Compound  Space group  System  Functional  Remark  Result
N-vacancy–2H complex near the interface of an Al2O3 overlayer on Al0.25Ga0.75N(0001)  -  1.5 Å into the Al0.25Ga0.75N from interface 1, the Ga face, (0001), of Al0.25Ga0.75N against Al2O3  DFT-r2SCAN  one site in one model; its depth differs with its charge; this method missed its lab check  O–H separation at charge state +3 0.969 Å; harmonic O-H stretch wavenumber, charge state +3 3650 1/cm; O-H stretching-mode wavenumber including anharmonicity, charge state +3 3454 1/cm; harmonic O–D stretching frequency, charge state +3 2657 1/cm; anharmonic O-deuterium stretching vibrational frequency in the +3 charge state 2553 1/cm
alpha-cristobalite SiO2 (101) surface carrying 4.9 × 10¹⁴ single silanols/cm²  -  band of the Si-O stretch of O bonded to Hf and Si (mixed with the Hf-O stretch of O bonded to Hf and Si; one mode per cell) at the reacting site after the step O-H* + HfI4 → O-HfI3* + HI, 1.6 nm² cell  HSE06-D3(BJ)  such values missed their lab check in r2SCAN+rVV10; the product may have lower forms  harmonic wavenumber 1031 1/cm
IrAl(110)/wz-ZnO(0001)/IrAl(110) stack in short circuit  -  8 cation planes thick, CsCl-type IrAl strained to fit the film, abrupt single-domain model, at the interface that the polarization points toward  r²SCAN+rVV10  not checked against measurements; the electrode is strained by up to 6.5%; an electrode reconstructed  areal density of contacts between zinc in the film and aluminum in the electrode 13.3 per nm²; shortest Zn(film)–Al(electrode) distance 2.56 Å; mean separation of film Zn and electrode Al atoms in contact across the interface 2.71 Å
amorphous InZnO_x (In/Zn = 2/1)  -  O atom (neighbours In at 2.07 Å (which has 5 O), In at 2.12 Å (5 O), In at 2.16 Å (5 O)), defect-free, quenched sample 7, 1 eV broadening, energy scale calibrated to ZnO's measured peak  r²SCAN with half a core hole  not checked against measurements; a learned potential made the glass  X-ray absorption cross-section σ at O K-edge peak 1 of 5 0.99 Mb; σ_abs at O K-edge peak 2 of 5 1.01 Mb; peak absorption cross section σ_peak at the oxygen K edge (3rd peak out of 5) 1.06 Mb; σ_peak (O K-edge, peak 4 of 5) 0.63 Mb; σ_peak (O K-edge, peak 5 of 5) 0.41 Mb
wurtzite ZnO  P63mc  Va_Zn–Si_Zn, charge 0, C1 symmetry, local vibrational mode: the 4th highest of 5 found about its light atoms, mostly of atoms other than the defect's Si  DFT-r2SCAN  its lab check passed, but had no case like this; further local modes may be missing  harmonic wavenumber 776 1/cm; wavenumber ν̃ in the harmonic approximation (Si-30 replacing Si-28 on the defect's Si site) 774 1/cm
Si vacancy with added 3 H near the interface of pseudomorphic Si0.5Ge0.5 on Si(001)  -  3.4 Å into the Si from interface 1  DFT-r2SCAN  one site in one model; this method missed its lab check  Si–H separation at charge state 0 1.478 Å; harmonic Si-H stretch wavenumber, charge state 0 2226 1/cm; Si-H stretching-mode wavenumber including anharmonicity, charge state 0 2143 1/cm; harmonic Si–D stretching frequency, charge state 0 1602 1/cm; anharmonic Si-deuterium stretching vibrational frequency in the 0 charge state 1559 1/cm
solid C8H24B2N2 (SMILES CC(C)(C)[NH+]1[BH2-][NH+](C(C)(C)C)[BH2-]1)  -  molecular crystal, space group Pbca, 4 formula units per primitive cell  rev-vdW-DF2  this method missed its lab check on differences between like compounds  zero-point energy change on sublimation -2.4 kJ/mol
amorphous phase of In-Ga-Zn-O with 5:1:6 cation stoichiometry  -  O atom (bonded to 3 In and 1 Zn at 2.03 to 2.20 Å), defect-free, quenched sample 5  HSE06 on r²SCAN geometries  such values missed their lab check; a learned potential made the glass  ¹⁷O quadrupole coupling constant (C_Q) 1.85 MHz
4H-SiC  P63mc  N_C–F_C, 4H polytype, charge -1, C1 symmetry, atom: the defect's F, with 2 Si as neighbours  DFT-r2SCAN  -  Einstein wavenumber ν̃_E in the stiffest direction with the remaining atoms held fixed 633 1/cm; middle principal Einstein frequency of the atom with the rest of the lattice held fixed 394 1/cm; Einstein-oscillator wavenumber ν̃_E for one atom vibrating along its axis of smallest force constant in an otherwise rigid lattice 255 1/cm
interstitial Ir in organosilicate glass (SiCOH) with CH2 making up a quarter of the inter-silicon bridges  -  charge 0, mean over cells' lowest sites  r²SCAN+rVV10 on r²SCAN geometries  not checked against measurements; the glass is a bond-switching model  incorporation energy with respect to bulk Ir 3.73 eV; solution energy referenced to the isolated Ir atom -3.84 eV
product complex of the gas-phase ligand exchange SiH2I2 + Al(N(CH3)2)3 → SiHI2N(CH3)2 + AlH(N(CH3)2)2  -  singlet  PBE0-D3(BJ)//ωB97X-D3(BJ)  not checked against measurements  H(298 K) − ΣH(free reactants, 298 K) -90.7 kJ/mol
reaction 1/2 [Cu(Me-amd)]2(g) + 1/4 O2(g) → Cu(s) + 2/3 HMe-amd(g) + 1/3 CH3NC(CH3)NCO(g) + 1/6 H2O(g)  -  HMe-amd: N,N'-dimethylacetamidine, Me-amd: N,N'-dimethylacetamidinate  RPBE//rev-vdW-DF2  this method missed its lab check, putting depositions too far uphill  ΔE_elec of reaction -1.25 eV; thermodynamic driving force as ΔG of reaction at 200 °C, each gas at 1 bar -1.67 eV; thermodynamic driving force as ΔG of reaction at 300 °C, each gas at 1 bar -1.75 eV; thermodynamic driving force as ΔG of reaction at 400 °C, each gas at 1 bar -1.84 eV
rutile TiO2 with 1 Zn for Ti and 1 interstitial Zn in 16 formula units  -  lowest arrangement found, stress-free, space group Cm, the ideal rutile cell's axes a ≤ b  DFT (LDA)  not checked against measurements; the rutile cell can't hold a distortion that may lower it; undoped rutile TiO2 comes out much too soft; includes local shifts around the defects  mean Ti polar displacement ⟨u_a⟩ 0.031 Å; b component of the average Ti polar displacement 0.011 Å; site-averaged Ti polar displacement δ_c 0.000 Å; point-charge polarization with formal ionic charges 2.5 μC/cm²
ordered Hf0.5Zr0.5O2  Pc  Cr_Hf, polar orthorhombic phase, Hf and Zr in alternate (001) planes, charge 0, spin 1, about C1 symmetry, nucleus: Cr with 6 O at 1.79 to 2.15 Å, part of the defect and with the most spin  r²SCAN on HSE06 geometries  transition-metal guests' couplings missed their lab check; the orbital term is left out, and may be large; in a test radical the isotropic part was over 25% off the all-electron value  ⁵³Cr dipolar hyperfine coupling A_dip (A∥ = A_iso + 2A_dip) -10.7 MHz
C-type Y2O3  -  F_O–Ca_Y, charge -1, spin 1/2, on the Y site with 6 O at a mean 2.28 Å, about C1 symmetry, nucleus: F with 1 Ca at 2.30 Å and 3 Y at 2.34 to 2.42 Å, part of the defect, 2.34 Å from the atom with the most spin  PBEsol on HSE06 geometries  in a test radical the isotropic part was over 25% off the all-electron value  ¹⁹F isotropic hfc constant 195 MHz; axial component b of the fluorine-19 hyperfine interaction (A∥ = a_iso + 2b) 25.4 MHz
Si-doped AlSb (F-43m, 6.25% of Sb sites substituted, 1.1×10²¹ cm⁻³)  -  periodic array of neutral dopants, at the undoped r2SCAN+rVV10 lattice, no spin-orbit coupling  HSE06 on r²SCAN geometries  this method missed its lab check  hole conductivity effective mass 0.436 m₀; intraband plasma frequency 1.84 eV
HfO2(-111) (monoclinic, chlorinated surface, 9.2 Cl/nm²)  -  reaction Hf* + 4 Cl* + 4 iPrOH(g) → Hf vacancy + Hf(OiPr)4(g) + 4 HCl(g) at a top Hf atom (originally bonded to 4 O and 3 Cl), 1.31 nm² cell  ωB97M-V//r²SCAN+rVV10  r2SCAN+rVV10 missed its lab check on which materials etch; includes the strain of a crowded layer; may include a rearrangement of the surface  ΔE_overall per atom removed 2.66 eV
Ge(100)-(2×1):H,OH with one of each on every dimer and all OH along the same edge of the row  -  N atom (in C8H25HfN4; bonded to 2 C and Hf, and to Ge of the surface) of reacted Hf(NMe2)4 (turned into C8H26HfN4O (with H2O from the slab, on Ge and O)), coverage 0.78 per nm²  r²SCAN on r²SCAN+rVV10 geometries  other products may be lower  ground-state partial charge on N from Bader analysis -1.24 e; QTAIM charge of N in the presence of the core hole, including the hole's charge -1.19 e; adsorbate's uptake of Bader electrons in response to core ionisation (overstates the charge transfer) 0.34
amorphous phase of In-Ga-Zn-O with 1:1:2 cation stoichiometry  -  O atom (bonded to 1 In, 2 Ga and 1 Zn; to 2 Ga and 1 Zn without the defect; 3.61 Å from the defect) at an O vacancy (charge +2; the missing O was bonded to 1 In and 2 Ga; nearest metals Ga at 1.8 Å, In at 2.4 Å, Ga at 2.7 Å, Ga at 3.2 Å and In at 3.6 Å)  DFT-r2SCAN  not checked against measurements; a learned potential made the glass; without the cell's charged background, about 0.2 eV higher per unit of positive charge; with the core hole its sign may differ  initial-state O 1s core-level binding energy shift relative to the O average in the defect-free film 0.72 eV; ΔE_B(O 1s, initial state) with respect to the same site in the defect-free cell 0.51 eV
amorphous InGaZnO4 surface model (OH coverage = 6.9 nm⁻²)  -  band of the skeletal bend at Al bonded to four O (the lower in wavenumber of 2 such; 4 modes per cell) at the reacting site after the step O-AlMe(OiPr)* + H2O → O-Al(OH)(OiPr)* + CH4 (earlier: AlMe2(OiPr) monomer binds at O-H and loses Me as CH4), 1.2 nm² cell  rev-vdW-DF2  not checked against measurements; one small patch, and a learned potential made the glass; the product may have lower forms  IR band intensity per simulation cell (electric field along the surface normal) 23 km/mol
tin substituting for gallium near the interface of amorphous Al2O3 on amorphous InGa3Zn2O8  -  6.3 Å into the amorphous InGa3Zn2O8 from interface 1, at a site bonded to 4 O  TASK  one site in one model; shallow levels aren't counted  charge state stable throughout the band gap of amorphous InGa3Zn2O8 1 e
RuCl2(CO)3* dissociation to RuCl(CO)3* + Cl* on CH3/Ru(0001) with 3.9 CH3 species/nm²  -  1.02 nm² cell  harmonic transition-state theory on RPBE//rev-vdW-DF2  may be too fast, as any rise to the separated fragments isn't counted  log₁₀ of the reaction probability per gas-surface collision at 300 °C, without blocking by the layer 0.0
MgO  Fm-3m  Pd_Mg, net spin 1 μB at charge +1 and 2 μB at charge 0  DD-r²SCAN  such values missed their lab check  vertical emission energy for radiative electron capture at charge state +1 4.02 eV; vertical electron photoionization energy of the defect in charge state 0 7.23 eV; vertical emission energy for recombination of a valence band hole with the defect in charge state 0 1.39 eV; vertical optical ionization energy, hole to the valence band, initial charge state +1 4.60 eV
H at an interstitial site in amorphous In-Sn-Zn oxide (In:Sn:Zn = 3:1:2 at. ratio)  -  mean over sites  HSE06 (relaxed in HSE06)  a learned potential made the glass; not checked against measurements; the RPA puts such levels lower in energy; some of its traps are shallow in r2SCAN, and may ionise in a larger cell  (+/−) defect level below the bottom of the conduction band -0.88 eV; CTL (+1/-1) depth from the CBM, including any downhill hop at each charge -0.89 eV
pristine Ni(111)  -  ordered monolayer of the phosphonic acid C8H19O3P (R-PO(OH)2 → RPO3H* + ½ H2, R = octyl), 4.81 molecules per nm², 1 per cell  BEEF-vdW on rev-vdW-DF2 geometries  not checked against measurements  per-molecule reaction energy ΔE_r (from the uncoated surface and gaseous reactant, ΔE_r < 0 favorable) -1.59 eV; bare-surface work function Φ_0 5.28 eV
reaction H2* → 2 H* on Si-terminated C54-TiSi2(111) precovered with 17.6 H per nm²  -  1.36 nm² cell  rev-vdW-DF2  this method missed its lab check on clean surfaces' barriers; the layer has a lower arrangement that the search missed; the barrier may be too high, as the path starts above the reactants' lowest state; the surface itself rearranges; the layer rearranges into a higher form than its reference, and a lower one may exist; the search may have missed a lower arrangement of the layer; may include a further rebuilding of the surface; DFT didn't follow the whole path; it binds differently on the clean surface  TS energy shift, covered minus clean surface, gas-referenced 0.34 eV
diamond cubic Si  Fd-3m  In on Si's site next to interstitial Cr, charge 0, spin 5/2, about C3v symmetry, nucleus: Si with 3 Si at 2.33 to 2.37 Å, 1 In at 2.60 Å and 1 Cr at 2.81 Å, 2.81 Å from the atom with the most spin, mean of 3 alike  PBEsol on HSE06 geometries  -  Voronoi spin population of the atom 0.069 electrons
cleavage of the Ge–O bond by H3PO4 in water for the Ge(OH)3-OSiH3 cluster model of oxidized SiGe  -  2 further explicit waters, etchant at 1 mol/L, associative path  ωB97M-V/SMD//B3LYP-D4  this method missed its lab check  ΔG‡ component at 25 °C from the electronic energy in vacuum -120.8 kJ/mol; continuum solvation contribution to the Gibbs energy of activation at 25 °C 91.0 kJ/mol; vibrational zero-point term in the activation Gibbs energy at T = 25 °C 9.7 kJ/mol; thermal enthalpy contribution to ΔG‡ at 25 °C -3.3 kJ/mol; entropy term (-TΔS) of the free energy barrier at 25 °C 63.1 kJ/mol
solid Os2(C5Me5)2H4  -  molecular crystal, space group P2/c, 2 formula units per primitive cell  rev-vdW-DF2  -  density 2.209 g/cc; lattice parameter (unique axis) 8.484 Å; lowest optical phonon frequency at q = 0 21 1/cm
rutile SnO2  -  Cr_Sn, net spin 2 μB at charge 0 and 3 μB at charge -1  DFT-r2SCAN  -  ΔQ (0/-1) 0.99 amu^½ Å; maximum ionic displacement between the 0 and -1 charge states 0.08 Å
scandium- and chlorine-doped TiO2 anatase (1 Sc in place of titanium and 1 Cl in place of oxygen in 16 formula units)  -  lowest arrangement found, stress-free, space group Pm, the ideal anatase cell's axes a ≤ b, single domain at 0 K and fixed strain  DFT (LDA)  the same calculation in r2SCAN+rVV10 missed its lab check; the cell is polar, so this may be a frozen ferroelectric's response  secant permittivity along b between ±1 MV/cm 57.1; induced dipole moment per unit volume along b in a 1 MV/cm field 4.96 μC/cm²; stored energy density at 1 MV/cm along the b axis 2.47 J/cm³
HfO2/SiO2/strained-Si0.75Ge0.25(001) stack (Si in-plane lattice parameter)  -  Si atom (bonded to 2 Si at 2.35 to 2.37 Å, 1 Ge at 2.39 Å and 1 Sb at 2.56 Å; bonded to the added Sb; 1.8 Å into the Si0.75Ge0.25 from the Si0.75Ge0.25/SiO2 interface at the channel's upper face) at a Si dangling bond (backed by one Ge, one O and one Si) with Sb in place of the Si (charge 0; 0.3 Å into the Si0.75Ge0.25 from the Si0.75Ge0.25/SiO2 interface at the channel's upper face) in a stack  PBEsol ΔSCF on HSE06 geometries  atoms' shifts narrowly missed their lab check; one small model of the interface; the alloy is an ordered stand-in; the frozen core made Si's shifts 12% too large in test molecules  Si 2p chemical shift relative to the same atom in the absence of the defect 0.05 eV; Si 2p chemical shift due to initial-state effects, relative to the same atom in the defect-free system 0.14 eV; final-state (screening) contribution to the Si 2p binding energy shift relative to the same atom in the defect-free structure -0.09 eV